Relaxed structures from a DFT study of these cases:
- an N dangling bond (backed by two Si) with added F near the interface of Si3N4 on the polar faces of Al0.25Ga0.75N
- an N dangling bond (backed by two Si) near the interface of Si3N4 on the polar faces of Al0.25Ga0.75N

They can include metastable forms and reference structures, such as a clean host or a free molecule. Learned potentials proposed many of the starting structures, and made any amorphous part.

A periodic cell (Al20FGa55H20N146Si50, net moment 2 μB), relaxed in r2SCAN:
292
Lattice="11.4786 0 0 -0.4415 11.4701 0 -0.3003 -0.2072 23.7841" pbc="T T T"
H 7.286 10.319 0.017
N 10.203 1.205 0.478
N 0.047 6.635 0.542
N 9.18 4.411 0.679
N 6.997 1.983 0.783
N 3.841 2.719 0.834
N 0.756 3.526 0.844
N 6.097 5.028 0.761
N 2.131 8.901 0.836
N 10.569 9.685 0.816
N 4.31 11.083 0.775
N 1.642 0.421 0.945
N 3.107 5.807 0.948
N 8.309 7.374 0.916
N 5.25 8.044 0.905
N 7.474 10.426 1.003
Ga 8.749 2.502 1.24
Ga 10.146 7.86 1.327
Al 9.255 10.972 1.309
Ga 6.542 0.28 1.419
Ga 3.366 0.898 1.434
Al 0.411 1.683 1.354
Ga 5.696 3.192 1.395
Ga 10.956 4.876 1.399
Ga 7.841 5.574 1.44
Al 4.771 6.27 1.444
Ga 1.797 7.051 1.371
Al 0.846 10.191 1.408
Ga 2.585 4.098 1.457
Ga 6.993 8.635 1.537
Ga 3.907 9.333 1.489
N 8.797 2.517 3.25
N 9.235 10.94 3.228
N 0.365 1.757 3.271
N 10.971 4.846 3.312
N 10.11 7.844 3.288
N 0.868 10.079 3.32
N 6.534 0.208 3.369
N 3.497 0.956 3.383
N 5.669 3.323 3.355
N 2.582 4.056 3.406
N 7.832 5.547 3.363
N 4.833 6.329 3.367
N 1.743 7.114 3.37
N 6.954 8.614 3.446
N 3.903 9.322 3.415
Ga 1.69 0.448 3.918
Ga 10.104 1.244 3.938
Ga 7.006 2.016 3.927
Ga 9.208 4.287 3.949
Al 3.049 5.829 3.918
Ga 10.554 9.651 3.924
Ga 3.91 2.755 3.987
Ga 0.81 3.518 3.968
Al 6.096 5.058 3.971
Ga -0.026 6.609 3.988
Ga 8.339 7.341 3.968
Al 5.222 8.079 4.006
Al 2.143 8.858 3.991
Ga 7.463 10.436 3.964
Ga 4.35 11.145 4.029
N 3.006 5.842 5.846
N 1.699 0.463 5.896
N 10.105 1.229 5.889
N 6.998 1.96 5.9
N 3.903 2.749 5.932
N 0.78 3.541 5.926
N 9.26 4.298 5.9
N 6.116 5.043 5.858
N -0.023 6.556 5.94
N 8.344 7.355 5.904
N 5.194 8.129 5.885
N 2.172 8.854 5.894
N 10.545 9.653 5.875
N 7.43 10.456 5.918
N 4.375 11.13 5.984
Al 6.555 0.216 6.524
Ga 8.773 2.498 6.515
Ga 5.679 3.259 6.531
Ga 2.576 4.051 6.519
Al 10.987 4.8 6.526
Ga 7.885 5.554 6.5
Ga 4.781 6.319 6.511
Al 1.729 7.095 6.485
Ga 10.12 7.874 6.521
Ga 6.983 8.638 6.487
Al 3.9 9.365 6.518
Ga 0.839 10.146 6.547
Ga 9.223 10.92 6.538
Ga 3.459 0.963 6.563
Ga 0.386 1.735 6.568
N 6.542 0.223 8.43
N 10.995 4.787 8.425
N 7.841 5.545 8.438
N 1.737 7.098 8.374
N 6.949 8.612 8.425
N 3.931 9.33 8.413
N 3.429 0.998 8.539
N 0.415 1.693 8.546
N 8.77 2.498 8.456
N 5.639 3.284 8.492
N 2.619 4.004 8.483
N 4.834 6.313 8.47
N 10.114 7.911 8.458
N 0.858 10.194 8.52
N 9.226 10.919 8.486
Al 6.116 5.033 9.047
Ga -0.031 6.607 9.013
Ga 8.325 7.36 9.005
Al 5.231 8.085 9.022
Ga 7.44 10.395 9.044
Ga 6.999 2.008 9.089
Al 3.908 2.76 9.097
Ga 0.849 3.511 9.129
Ga 9.206 4.297 9.055
Ga 3.028 5.815 9.084
Ga 2.159 8.858 9.11
Ga 4.323 11.13 9.052
Al 1.718 0.452 9.174
Ga 10.079 1.231 9.156
Ga 10.567 9.691 9.183
N 6.134 5.002 10.938
N -0.003 6.648 10.932
N 8.353 7.387 10.91
N 5.211 8.082 10.909
N 3.911 2.761 11.009
N 9.202 4.29 10.987
N 2.971 5.84 11.031
N 7.43 10.389 10.972
N 4.282 11.046 11.026
N 1.703 0.458 11.123
N 10.052 1.282 11.11
N 7.051 1.994 11.063
N 0.829 3.488 11.123
N 2.189 8.812 11.079
N 10.58 9.742 11.177
Ga 6.524 0.173 11.501
Ga 10.988 4.871 11.493
Ga 3.5 0.972 11.643
Ga 5.682 3.239 11.637
Ga 7.866 5.63 11.575
Ga 4.79 6.27 11.553
Ga 10.11 7.902 11.595
Ga 6.987 8.599 11.553
Al 3.934 9.253 11.607
Al 0.342 1.709 11.67
Al 8.778 2.568 11.692
Al 1.68 7.076 11.67
Ga 2.601 4.063 11.78
Ga 9.121 10.953 11.8
Ga 0.936 10.107 11.876
H 0.242 1.56 13.246
H 3.965 1.166 13.333
N 6.178 0.017 13.353
N 10.854 5.237 13.406
N 5.005 6.109 13.449
N 6.953 8.296 13.442
N 8.769 3.063 13.506
N 8.087 5.844 13.466
N 1.413 7.182 13.539
N 10.014 7.844 13.494
N 2.966 4.273 13.644
N 4.052 8.709 13.561
N 8.566 10.959 13.641
N 5.557 3.135 13.703
N 1.55 9.868 13.83
H 6.533 3.366 13.912
H 0.017 4.558 13.851
Si 9.204 4.693 13.906
Si 8.401 7.471 14.002
Si 5.485 7.613 14.046
H 4.254 9.621 13.996
Si -0.19 6.873 14.109
Si 4.569 4.649 14.2
Si 5.397 1.261 14.346
H 0.452 2.659 14.278
Si 2.373 8.379 14.323
H 9.315 10.652 14.274
Si 7.064 11.033 14.402
N 7.168 1.202 14.979
Si 8.497 2.28 15
N 0.584 3.4 14.981
Si 2.194 3.909 15.108
Si 0.839 10.644 15.114
N 1.441 0.848 15.379
N 9.506 4.689 15.567
N 10.616 10.681 15.552
N 4.582 0.396 15.723
N 3.363 2.713 15.688
N 8.468 7.882 15.71
N 5.672 7.641 15.758
N 6.56 10.149 15.762
N 9.996 1.974 15.852
N 4.709 4.811 15.936
N -0.351 6.814 15.868
F 7.741 3.302 16.027
Si 10.702 3.56 16.033
N 2.789 8.077 16.009
Si -0.223 0.851 16.129
Si 2.952 1.171 16.147
N 1.971 5.276 16.226
Si 7.026 8.575 16.298
Si 9.802 7.572 16.747
Si 5.256 10.852 16.744
Si 4.516 3.324 16.826
Si 4.356 7.935 16.753
N 1.262 10.063 16.752
H 6.377 2.049 16.954
Si 3.457 5.39 17.047
Si 0.535 5.78 17.022
Si -0.393 10.233 17.162
Si 2.493 9.195 17.445
N 4.238 9.58 17.39
N -0.306 4.217 17.512
N 5.618 2.299 17.576
H 6.836 6.051 17.673
N 2.558 1.355 17.797
N 10.296 8.927 17.792
N -0.192 0.351 17.858
N 4.056 6.699 17.948
N 6.849 0.121 18.006
N 3.479 3.997 18.041
N 9.432 6.453 17.967
N 7.08 8.767 18.007
H 1.955 0.644 18.184
N 0.628 6.776 18.452
H 8.734 2.19 18.588
Si 7.954 5.99 18.625
Si 7.367 10.361 18.728
Si 2.659 2.735 18.799
Si 10.091 3.91 18.913
Si 5.902 1.26 19.009
N 9.651 2.235 19.022
N 8.374 4.435 19.195
Si 10.587 6.539 19.239
N 2.119 8.868 19.189
Si 10.347 0.701 19.294
N 8.969 10.68 19.37
Si 10.11 9.306 19.495
Si 6.509 8.123 19.572
Si 4.282 6.279 19.673
N 4.977 -0.069 19.814
N 1.301 3.036 19.845
Si 1.625 7.285 19.803
N 10.947 5.005 19.949
N 3.817 2.303 19.972
N 5.432 4.904 20.007
N 2.577 5.869 20.139
N 7.512 6.862 20.09
N 4.899 7.922 20.126
N 6.407 2.479 20.209
N 9.914 7.79 20.194
N 6.637 9.758 20.17
Si 7.123 4.048 20.283
N 2.143 0.329 20.374
N -0.024 9.904 20.44
Si 1.719 10.075 20.434
Si 1.136 4.667 20.481
Si 4.904 3.371 20.6
Si 3.776 0.747 20.652
Si 4.781 9.733 20.659
Si 1.128 1.602 20.922
N 10.99 0.935 21.013
H -0.386 10.712 20.964
Si 8.695 7.377 21.321
N 0.72 7.382 21.425
H 0.172 8.241 21.38
N 3.137 9.88 21.534
Si 7.26 10.097 21.769
N 8.369 0.287 22.022
N 7.356 4.319 22.028
N 0.786 4.838 22.196
N 9.552 6.036 22.221
N 8.196 8.745 22.18
N 4.079 0.946 22.331
N 4.518 3.647 22.26
N 5.532 10.148 22.262
H 7.567 0.828 22.366
Si 9.811 1.261 22.379
N 1.673 2.3 22.408
N 10.117 3.042 22.384
H 5.482 6.142 22.388
Si -0.157 6.25 22.503
Si 8.965 4.41 22.686
Si 5.774 4.751 22.789
Si 4.052 10.83 22.809
Si 3.431 2.418 22.897
Si 0.377 3.358 22.904
H 1.904 8.672 23.598
H 10.217 9.455 23.576
H 7.952 7.328 23.689
H 4.98 7.896 23.668

A periodic cell (Al20FGa55H20N146Si50, charge -2), relaxed in r2SCAN:
292
Lattice="11.4786 0 0 -0.4415 11.4701 0 -0.3003 -0.2072 23.7841" pbc="T T T"
H 7.269 10.325 0.01
N 10.203 1.205 0.477
N 0.048 6.632 0.537
N 9.181 4.41 0.675
N 6.997 1.982 0.777
N 3.84 2.719 0.829
N 0.757 3.525 0.836
N 6.099 5.03 0.758
N 2.129 8.899 0.826
N 10.566 9.682 0.806
N 4.31 11.081 0.77
N 1.64 0.418 0.937
N 3.108 5.806 0.938
N 8.309 7.372 0.908
N 5.248 8.042 0.895
N 7.472 10.425 0.995
Ga 8.75 2.5 1.234
Al 0.41 1.682 1.347
Ga 10.146 7.857 1.319
Al 9.253 10.971 1.3
Ga 6.539 0.28 1.414
Ga 3.365 0.897 1.423
Ga 5.695 3.193 1.386
Ga 2.584 4.098 1.449
Ga 10.957 4.874 1.393
Ga 7.842 5.573 1.435
Al 4.771 6.268 1.437
Ga 1.795 7.049 1.364
Al 0.844 10.189 1.399
Ga 6.992 8.634 1.527
Ga 3.906 9.332 1.479
N 8.794 2.514 3.241
N 9.231 10.935 3.217
N 0.361 1.754 3.261
N 5.665 3.32 3.344
N 10.968 4.843 3.304
N 10.107 7.84 3.279
N 0.864 10.073 3.309
N 6.53 0.205 3.359
N 3.493 0.953 3.37
N 2.579 4.055 3.396
N 7.829 5.544 3.356
N 4.829 6.326 3.358
N 1.74 7.109 3.359
N 6.95 8.61 3.435
N 3.899 9.316 3.403
Ga 1.686 0.444 3.914
Ga 10.1 1.24 3.934
Ga 7.001 2.013 3.925
Ga 9.205 4.283 3.948
Al 3.046 5.826 3.919
Ga 10.549 9.647 3.921
Ga 3.907 2.752 3.982
Ga 0.807 3.515 3.964
Al 6.092 5.054 3.967
Ga -0.029 6.605 3.986
Ga 8.335 7.338 3.967
Al 5.218 8.075 4.002
Al 2.14 8.852 3.986
Ga 7.459 10.432 3.96
Ga 4.345 11.141 4.022
N 6.11 5.037 5.848
N 3.001 5.838 5.839
N 1.691 0.457 5.88
N 10.096 1.223 5.878
N 6.989 1.955 5.887
N 3.896 2.745 5.919
N 0.774 3.537 5.913
N 9.254 4.293 5.891
N -0.027 6.55 5.931
N 8.338 7.349 5.896
N 5.19 8.123 5.876
N 2.166 8.845 5.882
N 10.536 9.646 5.866
N 7.423 10.45 5.905
N 4.367 11.122 5.966
Al 6.545 0.209 6.521
Ga 8.763 2.491 6.519
Ga 5.671 3.254 6.536
Ga 2.569 4.044 6.524
Al 10.981 4.794 6.527
Ga 7.877 5.548 6.504
Ga 4.778 6.312 6.518
Al 1.724 7.089 6.49
Ga 10.114 7.867 6.527
Ga 6.978 8.634 6.495
Al 3.895 9.359 6.519
Ga 0.832 10.138 6.544
Ga 9.213 10.915 6.543
Ga 3.452 0.957 6.561
Ga 0.377 1.73 6.566
N 6.528 0.213 8.408
N 8.756 2.491 8.447
N 10.988 4.78 8.414
N 7.831 5.537 8.432
N 1.73 7.088 8.372
N 6.943 8.607 8.422
N 3.924 9.321 8.401
N 3.416 0.991 8.513
N 0.402 1.69 8.526
N 5.628 3.277 8.483
N 2.608 3.997 8.475
N 4.831 6.303 8.468
N 10.107 7.899 8.455
N 0.849 10.181 8.5
N 9.211 10.911 8.48
Ga -0.038 6.593 9.028
Ga 8.316 7.35 9.019
Al 5.224 8.081 9.031
Ga 6.983 1.987 9.104
Al 3.896 2.745 9.104
Ga 0.838 3.504 9.142
Ga 9.198 4.288 9.065
Al 6.112 5.02 9.065
Ga 3.023 5.805 9.095
Ga 2.155 8.853 9.116
Ga 7.418 10.399 9.066
Ga 4.313 11.128 9.073
Al 1.707 0.443 9.165
Ga 10.066 1.227 9.162
Ga 10.558 9.685 9.188
N 6.133 4.986 10.95
N -0.005 6.63 10.94
N 8.348 7.373 10.915
N 5.207 8.073 10.907
N 7.024 1.967 11.047
N 3.89 2.747 10.988
N 9.198 4.282 10.977
N 2.97 5.83 11.033
N 7.403 10.393 10.979
N 4.259 11.042 11.004
N 1.663 0.438 11.067
N 10.036 1.279 11.098
N 0.819 3.479 11.125
N 2.184 8.802 11.075
N 10.569 9.729 11.162
Ga 10.972 4.855 11.532
Ga 6.476 0.154 11.602
Ga 5.657 3.201 11.64
Ga 7.87 5.611 11.616
Ga 4.792 6.261 11.566
Ga 10.107 7.894 11.6
Ga 6.986 8.602 11.566
Al 3.935 9.263 11.608
Ga 3.45 0.949 11.714
Al 0.329 1.686 11.662
Al 8.742 2.553 11.714
Al 1.68 7.066 11.679
Ga 2.606 4.04 11.786
Ga 9.103 10.95 11.805
Ga 0.928 10.11 11.866
H 0.266 1.522 13.238
H 3.568 1.057 13.272
N 6.179 0.035 13.431
N 10.854 5.234 13.443
N 6.966 8.266 13.431
N 8.695 3.074 13.465
N 8.132 5.855 13.494
N 5.014 6.105 13.458
N 1.426 7.18 13.545
N 10.036 7.857 13.492
N 2.972 4.282 13.645
N 4.067 8.71 13.553
N 8.591 10.919 13.622
N 5.558 3.119 13.694
H 6.539 3.394 13.845
N 1.552 9.862 13.829
H 0.022 4.555 13.89
Si 9.205 4.656 13.944
H 4.305 9.641 13.941
Si 8.422 7.481 14.001
Si 5.504 7.615 14.042
Si -0.182 6.872 14.115
Si 4.578 4.641 14.21
H 0.481 2.644 14.291
Si 2.393 8.386 14.317
H 9.358 10.694 14.261
Si 7.149 11.228 14.437
Si 5.713 1.324 14.488
N 0.604 3.399 14.979
Si 2.204 3.914 15.111
Si 0.868 10.652 15.122
N 7.338 1.323 15.184
Si 8.448 2.665 15.184
N 1.475 0.847 15.41
N 9.335 4.288 15.559
N 10.653 10.661 15.574
N 3.382 2.752 15.716
N 8.49 7.906 15.707
N 4.659 0.474 15.754
F 7.141 3.558 15.846
N 5.706 7.673 15.754
N 6.628 10.212 15.763
N 10.02 1.928 15.942
N 4.694 4.851 15.944
N -0.349 6.828 15.869
Si 10.71 3.498 16.036
N 2.823 8.082 16.006
Si 3.007 1.195 16.139
Si -0.218 0.835 16.154
N 1.964 5.287 16.227
Si 7.054 8.635 16.27
Si 9.815 7.584 16.738
Si 4.39 7.952 16.743
Si 5.309 10.885 16.731
Si 4.55 3.359 16.842
N 1.3 10.056 16.759
H 6.369 2.059 16.984
Si 3.447 5.41 17.042
Si 0.522 5.782 17.006
Si -0.348 10.216 17.173
Si 2.537 9.204 17.441
N 4.275 9.6 17.384
N -0.31 4.241 17.495
N 5.625 2.321 17.631
H 6.826 6.054 17.667
N 2.593 1.36 17.802
N 10.323 8.922 17.807
N -0.137 0.317 17.901
N 4.062 6.717 17.948
N 6.872 0.13 18.046
N 9.43 6.457 17.954
N 7.098 8.778 18.001
H 1.929 0.678 18.139
N 3.491 4.028 18.062
H 8.813 2.156 18.483
N 0.631 6.773 18.455
Si 7.954 5.986 18.605
Si 7.385 10.364 18.732
Si 2.672 2.747 18.789
Si 10.099 3.909 18.887
Si 5.927 1.261 19.02
N 9.668 2.227 19.031
N 8.373 4.43 19.183
Si 10.586 6.537 19.225
N 2.136 8.871 19.194
Si 10.369 0.69 19.292
N 8.983 10.674 19.391
Si 10.126 9.305 19.497
Si 6.518 8.125 19.552
Si 4.285 6.284 19.66
N 4.986 -0.06 19.832
N 1.298 3.036 19.835
Si 1.629 7.287 19.792
N 10.939 5.003 19.946
N 3.795 2.326 20.005
N 5.439 4.91 20.02
N 2.581 5.875 20.142
N 7.517 6.86 20.079
N 4.911 7.925 20.126
N 6.406 2.48 20.24
N 9.922 7.786 20.194
N 6.646 9.753 20.172
Si 7.127 4.048 20.275
N 2.151 0.326 20.384
Si 1.732 10.072 20.436
Si 1.132 4.668 20.464
N -0.01 9.892 20.466
Si 4.906 3.379 20.606
Si 3.78 0.76 20.65
Si 4.794 9.735 20.654
Si 1.137 1.605 20.913
N 11.001 0.935 21.022
H -0.37 10.704 20.983
Si 8.697 7.373 21.308
N 0.726 7.382 21.432
H 0.182 8.245 21.386
N 3.148 9.871 21.544
Si 7.27 10.088 21.765
N 8.379 0.279 22.025
N 7.362 4.326 22.027
N 0.786 4.837 22.188
N 9.554 6.035 22.221
N 8.202 8.735 22.184
N 4.083 0.947 22.335
N 4.523 3.655 22.27
N 5.544 10.148 22.268
H 7.574 0.821 22.362
Si 9.819 1.26 22.368
N 1.678 2.304 22.404
N 10.119 3.042 22.384
H 5.491 6.151 22.392
Si -0.154 6.25 22.49
Si 8.968 4.411 22.679
Si 5.781 4.757 22.783
Si 4.058 10.829 22.8
Si 3.434 2.422 22.889
Si 0.38 3.358 22.894
H 1.903 8.669 23.587
H 10.21 9.448 23.566
H 7.955 7.33 23.68
H 4.979 7.895 23.658

A periodic cell (Al20FGa55H20N146Si50, charge -1, net moment 1 μB), relaxed in r2SCAN:
292
Lattice="11.4786 0 0 -0.4415 11.4701 0 -0.3003 -0.2072 23.7841" pbc="T T T"
H 7.279 10.324 0.011
N 10.199 1.208 0.474
N 0.042 6.637 0.536
N 9.176 4.413 0.674
N 6.993 1.985 0.779
N 3.836 2.723 0.83
N 0.751 3.529 0.838
N 6.093 5.032 0.758
N 2.126 8.903 0.83
N 10.564 9.687 0.81
N 4.306 11.085 0.772
N 1.637 0.422 0.94
N 3.103 5.809 0.942
N 8.305 7.376 0.909
N 5.245 8.046 0.899
N 7.47 10.428 0.998
Ga 8.746 2.503 1.234
Al 0.406 1.685 1.348
Ga 10.142 7.862 1.321
Al 9.251 10.975 1.303
Ga 6.537 0.282 1.414
Ga 3.362 0.901 1.428
Ga 5.691 3.195 1.389
Ga 10.951 4.879 1.393
Ga 7.838 5.576 1.434
Al 4.767 6.272 1.439
Ga 1.791 7.053 1.365
Al 0.841 10.193 1.403
Ga 2.579 4.101 1.451
Ga 6.989 8.637 1.53
Ga 3.902 9.335 1.483
N 8.793 2.517 3.244
N 9.231 10.94 3.221
N 0.361 1.758 3.264
N 5.664 3.324 3.349
N 10.967 4.847 3.306
N 10.106 7.844 3.281
N 0.864 10.079 3.314
N 6.529 0.209 3.362
N 3.492 0.957 3.376
N 2.577 4.058 3.4
N 7.827 5.548 3.357
N 4.828 6.33 3.361
N 1.738 7.114 3.363
N 6.95 8.615 3.439
N 3.898 9.322 3.409
Ga 1.685 0.449 3.916
Ga 10.101 1.244 3.934
Ga 7.001 2.016 3.924
Ga 9.204 4.287 3.946
Al 3.044 5.83 3.916
Ga 10.55 9.651 3.922
Ga 3.905 2.756 3.983
Ga 0.805 3.519 3.965
Al 6.091 5.058 3.966
Ga -0.031 6.609 3.985
Ga 8.335 7.342 3.966
Al 5.217 8.079 4.002
Al 2.139 8.858 3.988
Ga 7.459 10.436 3.959
Ga 4.345 11.145 4.024
N 6.112 5.043 5.85
N 3.002 5.842 5.841
N 1.694 0.462 5.889
N 10.101 1.228 5.883
N 6.992 1.959 5.892
N 3.897 2.749 5.925
N 0.775 3.54 5.92
N 9.256 4.297 5.892
N -0.027 6.554 5.934
N 8.34 7.354 5.899
N 5.191 8.128 5.879
N 2.167 8.851 5.889
N 10.54 9.651 5.87
N 7.426 10.455 5.909
N 4.369 11.128 5.974
Al 6.549 0.213 6.52
Ga 8.768 2.496 6.513
Ga 5.673 3.26 6.53
Ga 2.57 4.05 6.521
Al 10.982 4.798 6.525
Ga 7.88 5.552 6.499
Ga 4.778 6.318 6.512
Al 1.724 7.093 6.486
Ga 10.116 7.872 6.524
Ga 6.98 8.637 6.489
Al 3.896 9.364 6.518
Ga 0.835 10.145 6.547
Ga 9.217 10.919 6.538
Ga 3.455 0.962 6.563
Ga 0.382 1.734 6.569
N 6.535 0.216 8.416
N 8.765 2.494 8.447
N 10.989 4.783 8.418
N 7.836 5.541 8.432
N 1.731 7.093 8.372
N 6.948 8.611 8.422
N 3.927 9.327 8.407
N 3.425 0.996 8.528
N 0.412 1.692 8.541
N 5.632 3.285 8.483
N 2.612 4.003 8.479
N 4.832 6.31 8.466
N 10.112 7.906 8.457
N 0.855 10.192 8.515
N 9.221 10.916 8.48
Ga -0.037 6.598 9.022
Ga 8.322 7.354 9.01
Al 5.229 8.084 9.023
Ga 6.99 2 9.084
Al 3.902 2.755 9.098
Ga 0.841 3.511 9.139
Ga 9.2 4.291 9.062
Al 6.115 5.031 9.052
Ga 3.026 5.812 9.087
Ga 2.157 8.854 9.111
Ga 7.433 10.397 9.052
Ga 4.319 11.129 9.063
Al 1.718 0.451 9.178
Ga 10.074 1.229 9.159
Ga 10.563 9.69 9.186
N 6.135 5.001 10.942
N -0.007 6.633 10.937
N 8.352 7.378 10.91
N 5.212 8.078 10.904
N 7.03 1.981 11.035
N 3.903 2.758 10.998
N 9.194 4.279 10.983
N 2.972 5.838 11.03
N 7.424 10.393 10.974
N 4.276 11.042 11.02
N 1.701 0.454 11.114
N 10.049 1.278 11.101
N 0.823 3.489 11.128
N 2.187 8.803 11.074
N 10.579 9.739 11.171
Ga 6.508 0.168 11.532
Ga 10.968 4.86 11.526
Ga 5.675 3.229 11.624
Ga 7.872 5.62 11.602
Ga 4.792 6.269 11.561
Ga 10.109 7.899 11.593
Ga 6.99 8.601 11.554
Al 3.934 9.252 11.603
Ga 3.496 0.968 11.683
Al 0.336 1.702 11.673
Al 8.751 2.547 11.706
Al 1.675 7.067 11.672
Ga 2.604 4.058 11.78
Ga 9.118 10.956 11.81
Ga 0.938 10.104 11.872
H 0.263 1.547 13.247
H 3.914 1.156 13.307
N 6.225 0.097 13.382
N 10.817 5.228 13.436
N 6.965 8.281 13.427
N 8.691 3.023 13.478
N 8.1 5.842 13.494
N 5.01 6.116 13.458
N 1.411 7.167 13.539
N 10.02 7.851 13.485
N 4.064 8.707 13.548
N 2.984 4.282 13.638
N 8.586 10.945 13.64
N 5.566 3.149 13.699
H 6.566 3.354 13.841
N 1.573 9.85 13.817
H -0.004 4.555 13.874
Si 9.168 4.631 13.928
Si 8.411 7.473 13.997
Si 5.503 7.624 14.037
H 4.262 9.625 13.975
Si -0.202 6.864 14.108
Si 4.582 4.653 14.206
H 0.466 2.666 14.279
Si 2.387 8.361 14.314
H 9.342 10.672 14.277
Si 5.48 1.317 14.378
Si 7.121 11.186 14.422
N 7.238 1.371 15.024
N 0.593 3.429 14.957
Si 2.195 3.929 15.095
Si 0.878 10.619 15.113
Si 8.585 2.562 15.227
N 1.484 0.822 15.375
N 9.265 4.251 15.545
N 10.664 10.634 15.555
N 4.612 0.431 15.716
N 3.354 2.736 15.688
N 5.702 7.688 15.747
N 8.48 7.911 15.701
N 10.114 1.902 15.846
N 6.601 10.23 15.752
N 4.716 4.818 15.95
N -0.365 6.82 15.86
Si 10.707 3.519 16.02
N 2.821 8.072 16
Si -0.168 0.805 16.129
Si 2.977 1.183 16.141
N 1.971 5.302 16.206
Si 7.05 8.64 16.272
Si 9.803 7.58 16.737
Si 4.385 7.951 16.742
Si 5.275 10.886 16.738
F 7.883 2.746 16.775
Si 4.479 3.336 16.848
N 1.3 10.044 16.753
Si 3.447 5.415 17.04
Si 0.524 5.789 16.998
H 6.376 2.176 17.084
Si -0.354 10.199 17.164
Si 2.526 9.191 17.449
N 4.261 9.597 17.382
N -0.324 4.253 17.475
N 5.514 2.277 17.62
H 6.827 6.045 17.671
N 2.561 1.366 17.794
N 10.31 8.915 17.8
N -0.14 0.306 17.875
N 9.42 6.453 17.95
N 4.067 6.716 17.942
N 6.843 0.136 18.021
N 3.437 4.029 18.049
N 7.086 8.795 17.992
H 1.923 0.669 18.151
H 8.886 2.172 18.343
N 0.627 6.778 18.444
Si 7.948 5.987 18.619
Si 7.371 10.381 18.727
Si 2.643 2.747 18.797
Si 10.092 3.912 18.889
Si 5.891 1.257 19.017
N 9.679 2.229 18.987
N 8.381 4.445 19.213
Si 10.581 6.54 19.219
N 2.127 8.87 19.193
Si 10.367 0.699 19.275
N 8.974 10.685 19.368
Si 6.509 8.139 19.55
Si 10.111 9.308 19.492
Si 4.282 6.289 19.666
N 4.964 -0.063 19.824
N 1.28 3.036 19.839
Si 1.62 7.287 19.794
N 10.943 5.007 19.935
N 3.783 2.325 19.995
N 5.428 4.911 20.006
N 2.577 5.879 20.139
N 7.504 6.875 20.076
N 4.901 7.934 20.118
N 6.393 2.48 20.216
N 9.911 7.788 20.186
N 6.634 9.769 20.165
Si 7.125 4.04 20.279
N 2.136 0.329 20.379
Si 1.718 10.075 20.436
Si 1.125 4.671 20.469
N -0.025 9.897 20.454
Si 4.894 3.382 20.597
Si 3.764 0.761 20.653
Si 4.778 9.738 20.656
Si 1.121 1.606 20.918
N 10.985 0.939 21.011
H -0.385 10.71 20.97
Si 8.689 7.38 21.307
N 0.715 7.384 21.424
H 0.169 8.245 21.377
N 3.134 9.875 21.542
Si 7.258 10.098 21.763
N 8.366 0.287 22.022
N 7.351 4.319 22.028
N 0.779 4.841 22.188
N 9.545 6.038 22.216
N 8.194 8.746 22.175
N 4.073 0.95 22.333
N 4.515 3.655 22.262
N 5.53 10.151 22.262
H 7.563 0.828 22.365
Si 9.807 1.263 22.366
N 1.668 2.305 22.404
N 10.111 3.045 22.38
H 5.483 6.148 22.388
Si -0.163 6.253 22.492
Si 8.96 4.413 22.678
Si 5.772 4.755 22.785
Si 4.048 10.832 22.803
Si 3.426 2.424 22.89
Si 0.372 3.362 22.896
H 1.9 8.675 23.592
H 10.212 9.456 23.569
H 7.95 7.331 23.681
H 4.975 7.899 23.662
